Calculated properties

When BaFe₂OS₂ [No. 59] is calculated with DFT-r2SCAN, the occupation n_5p per Ba atom is 5.9, the mean energy of the filled barium 5p states measured from the valence band edge is -13.26 eV, the occupation n_3d per Fe atom is 6.4, the mean energy of the filled iron 3d states measured from the valence band edge is -3.40 eV, the occupation n_2p per O atom is 5.1 and the mean energy of the filled oxygen 2p states measured from the valence band edge is -4.81 eV.